Calculated properties

Mg5Ni6Si (Immm) by r2SCAN -> resistivity–mean free path product along the worst axis 10.9 ×10⁻¹⁶ Ω m²
ScNiZn₄ (Pmma) by r2SCAN -> resistivity–mean free path product along the worst axis 24.0 ×10⁻¹⁶ Ω m²
PdAuSn₄ (P2₁/c) by r2SCAN -> resistivity–mean free path product along the worst axis 19.9 ×10⁻¹⁶ Ω m²
Tb₂Co₃Ge₅ (Ibam) by r2SCAN -> resistivity–mean free path product along the worst axis 24.7 ×10⁻¹⁶ Ω m², current spin polarisation P 21 %
Sc4ZrNi (P4/mmm) by r2SCAN -> resistivity–mean free path product along the worst axis 15.7 ×10⁻¹⁶ Ω m²
NiAuSe₄ (P2/m) by r2SCAN -> resistivity–mean free path product along the worst axis 68.8 ×10⁻¹⁶ Ω m², current spin polarisation P 95 %
BaAu₂SnSi (P4/nmm) by r2SCAN -> resistivity–mean free path product along the worst axis 21.9 ×10⁻¹⁶ Ω m²
PdTi₅S₁₀ (P-1) by r2SCAN -> resistivity–mean free path product along the worst axis 99.8 ×10⁻¹⁶ Ω m²